According to PET-OMAD-S (machine-learned potential), NbMo₂Al₉ (space group Fmmm, no. 69) (remark: without LO-TO splitting) has a highest optical phonon frequency at Γ of 392 cm⁻¹.
At the MACE-MPA-0 (machine-learned potential) level, PbZnSnS₃ (space group P3m1, no. 156) (remark: doubtful: it relaxed to a cell whose proportions differ from the given one's by over 8%; without LO-TO splitting) shows a highest optical phonon frequency at Γ of 267 cm⁻¹.
At the PET-OMat-S (machine-learned potential) level, WNbFe (space group Imma) (remark: without LO-TO splitting) shows a highest optical phonon frequency at Γ of 381 cm⁻¹.
According to PBEsol, Pd₄InGaAl₄ (space group C2/m, no. 12) (at p = 3 GPa) (remark: without LO-TO splitting) has a highest optical phonon frequency at Γ of 346 cm⁻¹.
According to r2SCAN, ZnInGaS₄ (space group I4̄, no. 82) (using the ZnInGaSe₄ cell parameters) (remark: without LO-TO splitting) has a highest optical phonon frequency at Γ of 311 cm⁻¹.
At the AM05 level, Li₃Tl (space group Fm3̄m, no. 225) (at p = 3 GPa) (remark: without LO-TO splitting) shows a highest optical phonon frequency at Γ of 412 cm⁻¹.
According to PBEsol+D3(BJ), KMg₄SbBi₂ (space group P4/mmm, no. 123) (uniaxially strained by +0.8% along [001]) (remark: without LO-TO splitting) has a highest optical phonon frequency at Γ of 275 cm⁻¹.
According to HISS, VSb2 (space group I4/mcm) (-3% biaxial strain in the (110) plane) (remark: without LO-TO splitting) has a highest optical phonon frequency at Γ of 306 cm⁻¹.